TiZr₂O₆ (#164) by DFT-r2SCAN -> hole effective mass (harmonic mean over directions) 0.727 m₀
Sr2TiPbO6 (Fm-3m) by DFT-PBE (remark: doubtful) -> hole effective mass (harmonic mean over directions) 1.184 m₀
La₂MgO₄ (#139), under +0.75% shear between [110] and [001] by r2SCAN+D4 (remark: doubtful) -> hole effective mass (harmonic mean over directions) 1.762 m₀
GaScCu₂O₄ (#164) by DFT-PBE (remark: doubtful) -> hole effective mass (harmonic mean over directions) 1.249 m₀
GeBi₃SbTe₇ (#156), at a pressure of 2 GPa by GLLB-SC -> hole effective mass (harmonic mean over directions) 0.051 m₀
MgLiRbF₄ (#123), at a pressure of 8 GPa by WC -> hole effective mass (harmonic mean over directions) 2.299 m₀
Sb₂Se₃ (#62), -1% strain applied along the [001] axis by PBE+D3(BJ) -> hole effective mass (harmonic mean over directions) 0.391 m₀, total energy per atom referenced to zero strain 0.415 meV atom⁻¹, stress along the uniaxial loading direction (positive for tension) -0.482 GPa
LaMg₄NaSb₄ (#10) by BLYP+D3 -> hole effective mass (harmonic mean over directions) 0.260 m₀
HgPbSe₂, freestanding sheet, in-plane εxx = εyy = -1.5% by DFT-PBEsol -> hole effective mass (harmonic mean over directions) 0.116 m₀, total energy per atom referenced to zero strain 3.665 meV atom⁻¹, avg. in-plane σ2D (tension > 0) -0.980 N/m
ordered In₀.₂₅Al₀.₇₅P₀.₅As₀.₅ (#160), at a pressure of 4 GPa by DFT-PBEsol -> hole effective mass (harmonic mean over directions) 0.293 m₀
RbPbI2Br (Pmmm), at 2 GPa by DFT-PBEsol -> hole effective mass (harmonic mean over directions) 0.305 m₀
alpha-VAg₃O₄, +1.5% isotropic strain within the (001) plane by DFT-PBEsol -> hole effective mass (harmonic mean over directions) 1.111 m₀, total energy per atom referenced to zero strain 0.749 meV atom⁻¹, half-trace of the in-plane stress tensor (compression negative) 0.762 GPa
LiNbO3-type TiMnO₃, (0001) in-plane biaxial strain of +3%, no out-of-plane cell relaxation by DFT-PBE (remark: doubtful) -> hole effective mass (harmonic mean over directions) 5.282 m₀
K2LiVS4 (Fddd) by TPSS -> hole effective mass (harmonic mean over directions) 2.004 m₀
AlGa₂N₃ (#156), +2% isotropic strain within the (0001) plane by DFT-r2SCAN -> hole effective mass (harmonic mean over directions) 0.501 m₀
AlYO₃ (#9) by DFT-PBE (remark: doubtful) -> hole effective mass (harmonic mean over directions) 2.571 m₀
ordered Sn₀.₅Si₀.₅O₂ (#5), (010) in-plane biaxial strain of +2.4%, no out-of-plane cell relaxation by mBJ -> hole effective mass (harmonic mean over directions) 2.507 m₀
LaCuC₂O₆ (#148) by DFT-PBEsol (remark: doubtful) -> hole effective mass (harmonic mean over directions) 4.292 m₀
RbBiTe2 (P63/mmc) by DFT-PBEsol -> hole effective mass (harmonic mean over directions) 1.167 m₀, shear modulus (VRH average) 14.60 GPa, Hill-averaged Young's modulus 37.16 GPa, elastic stiffness constant C11 44.54 GPa, elastic stiffness constant C12 18.60 GPa
Sn₂YKO₆ (#123) by TPSS -> hole effective mass (harmonic mean over directions) 1.611 m₀
ZrSi₅C₆ (#156) by DFT (LDA) (remark: doubtful) -> hole effective mass (harmonic mean over directions) 0.570 m₀
4H-SiC (P63mc), +2% biaxial strain in the (0001) plane by DFT (LDA) -> hole effective mass (harmonic mean over directions) 0.536 m₀, total energy per atom referenced to zero strain 15.09 meV atom⁻¹, half-trace of the in-plane stress tensor (compression negative) 11.52 GPa; vs expt.: unstrained SiC (4H, P63mc): hole mass = 1 m_e (density-of-states)
ordered LiTa₀.₅Nb₀.₅O₃ (#146), at a pressure of 7.5 GPa by rev-vdW-DF2 -> hole effective mass (harmonic mean over directions) 1.676 m₀
ordered InSe₀.₇₅S₀.₂₅, freestanding sheet by DFT-r2SCAN (remark: doubtful) -> hole effective mass (harmonic mean over directions) 3.347 m₀